Calculated properties

Q: What does HSE06 give for Tl2MgSiTeSe3 (Cm)?
A: The calculated band gap is 1.4 eV.

Task: estimate the HSE06 result for Zn2Ca2SiGe (P-6m2).
Answer: calculated band gap 0.0 eV

Q: What does PBEsol give for the (110) surface of WPd4Au (Pmmm) (6.8 Å film)?
A: The calculated band gap is 0.0 eV.

Q: What does PBEsol give for a (11-20)-oriented surface of Hf2C (R-3m) (4.9 Å thick film)?
A: The calculated band gap is 0.0 eV.